{"compound": "SrLaAgAl", "space_group": "F-43m", "method": "DFT-HSE06", "remark": "without LO-TO splitting", "ω_max(Γ) [1/cm]": 184}
{"compound": "intermetallic TiTaNbIr", "space_group": "F-43m", "method": "DFT-r2SCAN", "lowest zone-center optical phonon frequency (negative if imaginary) [1/cm]": 153.8}
{"compound": "ordered Sn0.5Si0.5P", "space_group": "I-42d", "method": "vdW-DF2", "density of electronic states g(E) within roughly 0.2 eV on either side of the Fermi level [states/eV per atom]": 0.099}
{"compound": "intermetallic ScTiRe4", "space_group": "F-43m", "method": "optB88-vdW", "volume [Å³ per atom]": 16.8}
{"compound": "BTeF", "space_group": "Amm2", "method": "rVV10", "formation enthalpy [eV/atom]": -0.95}
{"compound": "HfNbN2", "space_group": "Pmm2", "method": "r²SCAN+SOC", "density of electronic states g(E) within roughly 0.2 eV on either side of the Fermi level [states/eV per atom]": 0.535, "average Fermi velocity [10⁵ m/s]": 3.306}
{"compound": "Hf2InN", "space_group": "R3m", "method": "HSEsol", "volume [Å³ per atom]": 16.4}
{"compound": "PrHI2", "space_group": "P63/mmc", "method": "SCAN+rVV10", "net magnetic moment μ [Bohr magnetons per atom]": 0.50}
{"compound": "lanthanum zinc aluminum silicide (LaZnAl2Si)", "space_group": "I4mm", "method": "DFT-PBEsol", "remark": "without LO-TO splitting", "ω_max(Γ) [1/cm]": 328}
{"compound": "cobalt aluminum germanide (Co2Al2Ge)", "space_group": "C2/m", "method": "PBEsol+DMFT", "largest screened d-shell local moment in the paramagnetic phase [μ_B]": 0.139, "max. instantaneous d moment [μ_B]": 1.332, "quasi-particle mass in units of the bare band mass": 1.303}
{"compound": "Ca3SrTaNbO9", "space_group": "P3m1", "method": "N12", "relative permittivity ε_r (electronic contribution, averaged over directions)": 3.770, "mean long-wavelength refractive index": 1.942, "birefringence n_∥ − n_⊥ relative to the optic axis": -0.174}
{"compound": "BaGa2", "space_group": "I41/amd", "method": "r²SCAN-L", "density of electronic states g(E) within roughly 0.2 eV on either side of the Fermi level [states/eV per atom]": 1.022}